{"formula": "LiAuCm4O8", "sg": "Cmmm", "xc": "r2SCAN shifted to the HSE06 gap", "a-axis refractive index at 589 nm": 2.29, "RI at 589 nm (along b)": 2.12, "real part of the refractive index for E ∥ c at 589 nm": 2.29}